Calculated properties

ωB97X-D3(BJ) gives gaseous CN⁺ (triplet, cation of: cyano radical) a zero-point energy of 0.114 eV and a harmonic wavenumber of 1838 cm-1.